DFT results

- AuMnO2 [C2/m]: SCAN (remark: not the ground state) magnetic moment 1.00 μ_B/atom
- ZrRh2Au [P4/mmm]: PBEsol C13 173.8 GPa, C33 322.4 GPa, C44 131.4 GPa, Poisson's ratio (Voigt–Reuss–Hill average) 0.295, polycrystalline longitudinal sound velocity 5.237 km/s, transverse sound velocity v_t of the polycrystalline aggregate 2.821 km/s
- KNa2Au3SbAs [R3m]: WC formation energy -0.39 eV per atom
- Pb2MgSnS4 [P2/m]: PET-OMAD-S (machine-learned potential) B_0 59 GPa